r²SCAN+rVV10 gives one CH4 molecule in SiO₂ in the amorphous state (static geometry at the minimum-energy site of one simulation cell, centre 3 Å from the closest atom of the guest-free glass, closest contact H···O = 2.44 Å) (remark: a learned potential made the glass) a net molecular charge (Bader) of 0.00 e, a maximum bond length in the molecule of 1.093 Å, a greatest distance moved by any atom of the glass of 0.09 Å and a strain energy of the glass network of 0.02 eV.

r2SCAN predicts that vacancy-assisted titanium migration in cubic Ir (space group Fm-3m, no. 225) (on the Ir sublattice, in a pair with one Ir vacancy) (remark: not checked against measurements; a lower, disordered structure isn't counted) has a migration barrier in all three dimensions of 2.65 eV, a peak energy of the highest impurity–vacancy exchange step, measured from the most strongly bound impurity–vacancy pair of 1.67 eV and a solute–vacancy binding energy (positive = attractive) of -0.11 eV.